a bilayer of GaSe-type GaInSe2 (Se-Ga-In-Se from the bottom) on SnSe2 in AbC CbbC stacking (sites lettered from the bottom, anions in capitals, strained to a common lattice) was studied in rev-vdW-DF2 (remark: not checked against measurements; sensitive to the choice of valence shells), where its energy relative to AbC AccA stacking equals 82.43 meV per unit cell and its vertical distance between the nearest atomic planes of adjacent layers equals 3.793 Å. an antiparallel bilayer of GaSe-type AlSe on PtSe2 in AbC CbbC stacking (site letters run upward, cations lowercase and anions uppercase, layers constrained to equal in-plane lattice constants) was studied in LDA (remark: not checked against measurements), where its energy relative to AbC AccA stacking equals 72.52 meV per unit cell, its vertical distance between the nearest atomic planes of adjacent layers equals 3.762 Å and its electrostatic potential offset between vacuum plateaus (top minus bottom) equals 109.6 mV. an antiparallel bilayer of GaSe-type AlS on PtS2 in AbC CbbC stacking (site letters run upward, cations lowercase and anions uppercase, layers constrained to equal in-plane lattice constants) was studied in rev-vdW-DF2 (remark: not checked against measurements), where its energy relative to AbC AccA stacking equals 76.97 meV per unit cell, its vertical distance between the nearest atomic planes of adjacent layers equals 3.689 Å and its electrostatic potential offset between vacuum plateaus (top minus bottom) equals 83.7 mV. a bilayer of GaSe-type Ga2SeTe (Se-Ga-Ga-Te from the bottom) on ZrSe2 in AbC BaaB stacking (site letters run upward, cations lowercase and anions uppercase, layers constrained to equal in-plane lattice constants) was studied in optB86b-vdW (remark: not checked against measurements; rough, as the gap is nearly or fully closed; sensitive to the choice of valence shells), where its energy relative to AbC AccA stacking equals 13.20 meV per unit cell and its vertical distance between the nearest atomic planes of adjacent layers equals 3.148 Å. Within rev-vdW-DF2, a bilayer of GaSe-type Ga2SSe (Se-Ga-Ga-S from the bottom) on SnS2 midway between AbC AccA and AbC BaaB stacking (site letters run upward, cations lowercase and anions uppercase, layers constrained to equal in-plane lattice constants) (remark: not checked against measurements; sensitive to the choice of valence shells) is found to have an energy relative to AbC AccA stacking of 19.25 meV per unit cell and a vertical distance between the nearest atomic planes of adjacent layers of 3.221 Å.